First-principles data

formula & space group & case & method & result \\
\hline
cubic CsPbF3 & Pm-3m & +1.5% biaxial strain in the (001) plane, other dimensions held & DFT (PBE) & energy relative to the unstrained cell 2.298 meV/atom; mean in-plane stress, positive in tension 1.357 GPa \\
ordered Mg₀.₅Zn₀.₅O & C2/m, monoclinic & under uniaxial strain of -1.2% in the [100] direction & DFT (PBEsol) & energy relative to the unstrained cell 1.343 meV/atom; uniaxial stress, positive in tension -3.239 GPa \\
α-aluminium fluoride & - & [11̄00], [112̄0] shear strain component = +1.5% & DFT-LDA & energy relative to the unstrained cell 0.568 meV/atom; shear stress 1.175 GPa \\
Co₃Cu₂ & P3̄m1, trigonal & under uniaxial strain of +2.4% in the [0001] direction & MEAM (force field) & energy relative to the unstrained cell 4.587 meV/atom; uniaxial stress, positive in tension 5.354 GPa \\
Hf2Ti2Si3Ge & Pm & +1.8% shear strain between [001] and [010] & PET-MAD-S 1.6 (machine-learned potential) & energy relative to the unstrained cell 1.971 meV/atom; shear stress 2.229 GPa \\
Cs₂Ag₄Cl₄IBr & Pm, monoclinic & -2.4% [001] uniaxial strain, lateral dimensions fixed & DFT (PBEsol) & energy relative to the unstrained cell 0.472 meV/atom; uniaxial stress, positive in tension -0.215 GPa \\
BAl₃As₄ & Amm2, orthorhombic & +1.5% (100) biaxial strain & GFN1-xTB (tight binding) & energy relative to the unstrained cell 4.129 meV/atom; mean in-plane stress, positive in tension 2.252 GPa \\
Hg₂Mg₃S₄Se & R3m, rhombohedral & (0001) in-plane biaxial strain of +2%, no out-of-plane cell relaxation & DFT (PBEsol) & energy relative to the unstrained cell 7.347 meV/atom; mean in-plane stress, positive in tension 2.383 GPa \\
ordered ZnS₀.₅Te₀.₅ & P4̄m2, tetragonal & -3% (001) biaxial strain & DFT (PBE) & energy relative to the unstrained cell 11.15 meV/atom; mean in-plane stress, positive in tension -2.446 GPa \\
LuAgV₄O₁₂ & P1̄, triclinic & -1% (001) biaxial strain & MACE-MPA-0 (machine-learned potential) & energy relative to the unstrained cell 0.963 meV/atom; mean in-plane stress, positive in tension -0.979 GPa \\
Sr2HfRuO6 & I4/m & +2% biaxial strain in the (100) plane & SevenNet-0 (machine-learned potential) & energy relative to the unstrained cell 8.138 meV/atom; mean in-plane stress, positive in tension 4.843 GPa \\
Ba₂ZrSnO₆ & Fm3̄m, cubic & [001], [110] shear strain component = +3.6% & r2SCAN+SOC & energy relative to the unstrained cell 5.632 meV/atom; shear stress 3.469 GPa \\